At the r²SCAN+U level, spinel CdFe2O4 shows a total magnetic moment per atom of 0.00 μB per atom. At the PBEsol level, LaSi (Cmcm) shows a total magnetic moment per atom of 0.00 μB per atom.